{"compound": "YSc6InN8", "space_group": "No. 65", "system": "+4.5% equibiaxial strain in (001), other strain components zero", "method": "vdW-DF-cx", "electron effective mass [m₀]": 0.28}
{"compound": "H", "space_group": "Cmmm", "method": "r2SCAN+D3(BJ)", "remark": "doubtful", "electron effective mass [m₀]": 0.78}
{"compound": "chromium(III) vanadate-III", "system": "[001] axis strained uniaxially by -1%", "method": "PBE", "electron effective mass [m₀]": 1.96}
{"compound": "ordered Mg0.6Zn0.4Se", "space_group": "No. 71", "method": "rSCAN", "remark": "doubtful", "electron effective mass [m₀]": 0.25}
{"compound": "bismuthyl bromide", "space_group": "No. 62", "method": "r2SCAN+D3(BJ)", "electron effective mass [m₀]": 0.59}
{"compound": "MgZn2O3", "space_group": "No. 8", "system": "ε = +2% along [010], all other strain components zero", "method": "PBE", "electron effective mass [m₀]": 0.22}
{"compound": "olivine dimagnesium silicate", "system": "[100] axis strained uniaxially by -1.5%", "method": "PBEsol", "electron effective mass [m₀]": 0.41}
{"compound": "ordered LiTa0.5Nb0.5O3", "space_group": "No. 15", "method": "r2SCAN+rVV10", "electron effective mass [m₀]": 1.54}
{"compound": "Y3Sc2In3N8", "space_group": "Cm", "method": "r2SCAN+rVV10", "electron effective mass [m₀]": 0.41}
{"compound": "ordered Hf0.25Ti0.75O2", "space_group": "No. 12", "system": "[001] axis strained uniaxially by +1.6%", "method": "PBEsol", "remark": "doubtful", "electron effective mass [m₀]": 0.92}
{"compound": "InSe", "system": "sheet", "method": "LDA (VWN)", "electron effective mass [m₀]": 0.30}
{"compound": "ordered PbZr0.5Ti0.5O3", "space_group": "No. 25", "system": "sheared by +1.12% between the [100] and [001] axes", "method": "LDA", "remark": "doubtful", "electron effective mass [m₀]": 0.87}
{"compound": "LiGaSTe", "space_group": "No. 39", "method": "PBE", "electron effective mass [m₀]": 0.25}
{"compound": "GaAlO3", "space_group": "No. 161", "system": "under biaxial strain of +0.5% in the (0001) plane", "method": "r2SCAN", "electron effective mass [m₀]": 0.36}
{"compound": "SbTiNbO6", "space_group": "No. 2", "system": "under biaxial strain of -0.5% in the (001) plane", "method": "PBEsol", "remark": "doubtful", "electron effective mass [m₀]": 2.24}
{"compound": "Re3S4Cl", "space_group": "No. 2", "system": "+3% equibiaxial strain in (001), other strain components zero", "method": "LDA", "remark": "doubtful", "electron effective mass [m₀]": 1.25}